[HSE] hexagonal GaN, hydrogen-manganese pair (H_{i}–Mn_{Ga}), charge +1, spin 2, about Cs symmetry, nucleus: Ga with 4 N at 1.92 to 1.99 Å, 2.78 Å from the atom with the most spin (remark: the isotropic part lacks core polarization): principal ⁶⁹Ga hyperfine value (smallest in size) = 11.2 MHz, principal ⁶⁹Ga hyperfine value (middle in size) = 11.8 MHz, principal ⁶⁹Ga hyperfine value (largest in size) = 14.4 MHz
[rev-vdW-DF2] Au(111) (clean), band of the symmetric C-H stretch of CH3 bonded to Si (3 modes per cell) at the reacting site after the step SiMe3(NMe2) → SiMe3* + NMe2*, cell covering 1.2 square nanometres (remark: not checked against measurements; the real surface's full reconstruction is left out; the product may have lower forms): infrared intensity (per cell, field normal to the surface) = 9.3 km/mol
[r2SCAN on HSE06 geometries] zinc-blende GaAs, oxygen-boron pair (O_{As}–B_{Ga}), charge 0, spin 1/2, about C3v symmetry, nucleus: Ga with 4 As at 2.46 Å, 7.62 Å from the atom with the most spin, mean of 3 alike (remark: this charge is never the stable one; the isotropic part lacks core polarization; in a test radical the isotropic part was over 25% off the all-electron value): isotropic ⁶⁹Ga hyperfine coupling a = 29.0 MHz, axial ⁶⁹Ga hyperfine coupling b (A∥ = a + 2b) = 1.19 MHz
[HISS] zinc-blende GaSb (F-43m), vacancy of Ga, net spin 1 μB at charge -2 and 0 μB at charge -3: mass-weighted displacement ΔQ between the charge states (-2/-3) = 3.41 amu^½ Å, largest displacement of an atom between the charge states (-2/-3) = 0.19 Å
[r2SCAN+rVV10] initially bare wurtzite ZnO(10-10), after adsorbing 11.9 H per nm², 1.34 nm² cell (remark: a rebuilt layer, which a real surface needn't reach; from a provisional projection): mean ICOHP of the intact back bonds to Zn before the modification (surface O bonded to 1 H of the added atoms) = -2.15 eV, mean ICOHP of the intact back bonds to Zn after the modification (surface O bonded to 1 H of the added atoms) = -2.07 eV
[HSE06 on r2SCAN geometries] Si-doped BP (F-43m, 6.7×10²⁰ cm⁻³, 1.56% of B sites substituted), periodic dopants in charge state q = 0, undoped lattice parameters from r2SCAN, w/o SOC (remark: not checked against measurements): Fermi level above the conduction band edge (undoped host with as many electrons in rigid bands) = 0.200 eV, density of states at the Fermi level (undoped host with as many electrons in rigid bands) = 5.2e+21 per eV per cm³
[HSE] wurtzite AlN, beryllium-beryllium pair (Be_{Al}–Be_{Al}), charge -1, spin 1/2, about Cs symmetry, nucleus: N with 1 Be at 1.77 Å and 2 Al at 1.88 Å, with the most spin: principal ¹⁴N hyperfine value (smallest in size) = -14.0 MHz, principal ¹⁴N hyperfine value (middle in size) = -14.2 MHz, principal ¹⁴N hyperfine value (largest in size) = 92.6 MHz, core-polarization part of the isotropic ¹⁴N hyperfine coupling = -35.3 MHz
[rev-vdW-DF2//r2SCAN+rVV10] clean TiN(100), reaction H2S → SH* + H* (dissociative adsorption), cell cross-section 1.16 nm² parallel to the surface (remark: r2SCAN+rVV10 missed its lab check on barriers; its electronic state is in doubt): activation barrier (from the adsorbed state) = 0.20 eV, transition-state energy (relative to the separated reactants) = -0.32 eV, reverse barrier = 0.31 eV
[transition-state theory on r2SCAN+rVV10] monolayer MoS2 with one in 16 top-layer S atoms missing, etch step COF2(g) → COF (near the surface, with no covalent bond to it) + F (on 3 Mo) (COF2 breaking its C-F bond), computational cell spanning 1.40 nm² in the surface plane (remark: not checked against measurements): log10 of the rate of crossing the barrier in s⁻¹ (from the gas at 1 Torr, per free site, 25 °C) = -19.8, log10 of the rate of crossing the barrier in s⁻¹ (from the gas at 1 Torr, per free site, 250 °C) = -10.0, log10 of the rate of crossing the barrier in s⁻¹ (from the gas at 1 Torr, per free site, 600 °C) = -4.6, log10 of the rate constant of crossing the barrier in s⁻¹ (from the adsorbed state, 25 °C) = -13.4, log10 of the rate constant of crossing the barrier in s⁻¹ (from the adsorbed state, 250 °C) = -2.2, log10 of the rate constant of crossing the barrier in s⁻¹ (from the adsorbed state, 600 °C) = 3.9
[PBE0-D3(BJ)//ωB97X-D3(BJ)] metathesis reaction PtF6 + BCl3 → PtClF5 + BCl2F in the gas phase (remark: not checked against measurements; strong spin-orbit coupling is left out): transition-state enthalpy at 298 K (relative to the separated reactants, triplet path, step 2 of 2) = -31.1 kJ/mol
[HSE06-D3(BJ)//r2SCAN+rVV10] hydroxylated α-cristobalite SiO2(101) with 4.9 single silanols per nm², reaction O-Ni(acac)* + H2O + H2O → O-Ni(OH)* + Hacac + H2O (co-reactant's ligand exchange; following O-H* + Ni(acac)2 → O-Ni(acac)* + Hacac; the grafted Ni is bonded to one O and one OH of the surface), cell cross-section 1.63 nm² parallel to the surface (remark: not checked against measurements): co-adsorption energy of both molecules before reaction (negative if bound) = -1.46 eV, reaction energy (from the separated reactants to the separated products) = 1.17 eV, reaction energy (from the separated reactants to the adsorbed products, before desorption) = -0.68 eV, desorption energy of both gaseous products = 1.86 eV
[PBE0-D3(BJ)/SMD//B3LYP-D4] nucleophilic cleavage by F⁻ of the Si–N bond in the SiF3-N(SiH3)2 cluster model of Si3N4 in aqueous media, 6 additional explicit water molecules, 1 M etchant, associative mechanism (remark: this method missed its lab check): Gibbs energy of the reactant complex relative to the separated reactants (25 °C) = 23.9 kJ/mol, Gibbs energy of the first intermediate relative to the separated reactants (adduct, 25 °C) = -29.0 kJ/mol, Gibbs energy of the second transition state relative to the separated reactants (Si-O forms, 25 °C) = -1.3 kJ/mol, Gibbs energy of the second intermediate relative to the separated reactants (adduct, 25 °C) = -15.7 kJ/mol, Gibbs energy of the third transition state relative to the separated reactants (2 H transfers, 25 °C) = 12.8 kJ/mol, Gibbs energy of the third intermediate relative to the separated reactants (adduct, 25 °C) = -27.2 kJ/mol